Ga3AlP4 [Amm2] was studied in SCAN, where its directionally averaged hole effective mass (harmonic mean) equals 0.253 m_0.